First-principles data

MACE-MPA-0 (machine-learned potential) predicts that V_Rb[0] in Rb2UO4 (space group I4/mmm) (35-atom cell, chemical potentials of the pure elements) has a defect formation enthalpy ΔHf of 2.80 eV.

r²SCAN+SOC predicts that Ti substituting for Ta in TaIrCoAl (space group P4mm) (1 in 8) has a DOS within ~0.4 eV of EF of 0.615 states/eV per atom.

r2SCAN meta-GGA predicts that the (10-10) surface of WRu5 (space group P-62m) (12.2 Å film) has a specific surface energy of 3.41 J/m2.

HSE06 hybrid DFT gives the (010) surface of SrS3 (space group Aea2) (8.1 Å film) a computed minimum direct energy gap of 2.562 eV.